DFT results

* monoclinic HfO2 (P21/c), Al on Hf's site next to interstitial H, charge -1, spin 1/2, about C1 symmetry, nucleus: H with 1 O at 0.97 Å and 1 Hf at 2.56 Å, part of the defect, 2.56 Å from the atom with the most spin: PBEsol on HSE06 geometries (remark: this charge is never the stable one) isotropic ¹H hyperfine coupling a 2.52 MHz, axial ¹H hyperfine coupling b (A∥ = a + 2b) 1.54 MHz, net spin on the atom (in its Voronoi cell) 0.007 electrons
* α-Al2O3 (R-3c), C on Al's site next to interstitial H, charge -1, spin 1/2, about C1 symmetry, nucleus: H with 1 C at 1.05 Å, part of the defect, 1.05 Å from the atom with the most spin: DD-PBE0 on HSE06 geometries (remark: this charge is never the stable one) isotropic ¹H hyperfine coupling a -23.9 MHz, axial ¹H hyperfine coupling b (A∥ = a + 2b) 20.9 MHz, net spin on the atom (in its Voronoi cell) 0.027 electrons
* 4H-SiC (#186), H(i)–Al(Si), 4H polytype, charge -1, spin 1/2, on the quasi-cubic site of Si, about Cs symmetry, nucleus: H with 3 Si at 1.94 to 2.02 Å and 3 C at 2.06 to 2.12 Å, part of the defect and with the most spin: r2SCAN on HSE06 geometries (remark: this charge is never the stable one) isotropic ¹H hyperfine coupling a 1039 MHz, axial ¹H hyperfine coupling b (A∥ = a + 2b) 1.00 MHz, net spin on the atom (in its Voronoi cell) 0.466 electrons